DFT results

Within r2SCAN+rVV10, RuTe₂Th₃ [C2/m] is found to have a theoretical density of 9.57 g/cm3, a ΔE vs. competing phases of -6 meV/atom, an energy of cohesion of 6.17 eV/atom and a total DOS at the Fermi energy of 0.77 per eV per atom.
Zr2CoNi [Amm2] was studied in r²SCAN, where its maximum on-site magnetic moment equals 0.89 Bohr magnetons, its saturation magnetic polarisation Js equals 0.00 T, its abs((N_↑ − N_↓)/(N_↑ + N_↓)) at EF equals 0.00 % and its energy by which FM order is favored over the best competing order equals -9 meV per magnetic atom.
BSc₁₆Zr₄₈ [I4/mmm] (spin polarization neglected) was studied in r²SCAN, where its theoretical density equals 5.61 g/cm3, its energy of cohesion equals 5.24 eV/atom and its total DOS at the Fermi energy equals 1.493 per eV per atom.
Within r2SCAN+rVV10, Cd2Ir2O7 [Fd-3m] (remark: the magnetic order is undecided) is found to have a magnetic moment per atom of 0.1 μB/atom.
Bi25O38 [P1] was studied in r²SCAN, where its formation energy per atom equals -1.2 eV/atom.
Within r²SCAN, LaMn2Ge2 [I4/mmm] is found to have a V/N of 20 Å^3/atom.
MnO₂₈P₈Zr₃ [P1] was studied in r²SCAN, where its elastic shear modulus equals 44 GPa and its elastic modulus equals 97 GPa.
The (001) surface plane of stannite Ag₂CdGeSe₄ was studied in HSE06, as a correction to r2SCAN+rVV10, where its HSE06 ionization potential equals 5.41 eV and its HSE06 electron affinity equals 4.54 eV.
AgTiO(PO4) [Pna21] was studied in r²SCAN, where its elastic shear modulus equals 46 GPa and its elastic modulus equals 116 GPa.
A neutral O vacancy in LiNiSnO4 [Imma] was studied in r2SCAN+U, where its net moment change per monovacancy (ΔM_vac) equals 2 Bohr magnetons.
Within r²SCAN, the (101̄) surface plane of S₄SiSr₂ [P2₁/m] (remark: about 0.7 eV more on a face of like energy) is found to have an electron affinity Eea calculated with a semilocal XC functional of 1.27 eV and a semilocal ionisation potential IP = E_vac − EV of 4.67 eV.
Within r²SCAN, the (001) surface plane of BBaGa₂Ru₂ [P4/mmm] (remark: on (001), O next to Ba, H to Ba and Ga) is found to have a dissociation barrier of adsorbed H₂O (r2SCAN) of 0.54 eV and a transition-state energy ETS for dissociative adsorption of H₂O (r²SCAN) of -0.178 eV.
Ti4N [Cmmm] was studied in r²SCAN, where its theoretical density equals 4.68 g/cm3, its ΔE vs. competing phases equals 32 meV/atom, its energy of cohesion equals 5.55 eV/atom and its total DOS at the Fermi energy equals 0.51 per eV per atom.
Within optB86b-vdW, ORbTl [C2/m] is found to have a formation energy per atom of -1.1 eV/atom.
A neutral vacancy on the Se sublattice in Al₂SeTe₂ [Cc] was studied in r2SCAN+rVV10, where its net moment change per monovacancy (ΔM_vac) equals 0.00 Bohr magnetons.
Within G0W0@r2SCAN (with r2SCAN's spin-orbit coupling added), beta-Ga2Se3 [Cc] is found to have a calculated lowest direct G₀W₀ quasiparticle gap including SOC of 2.43 eV and a calculated minimum direct gap minus fundamental gap from G0W0 with spin-orbit coupling of 0.00 eV.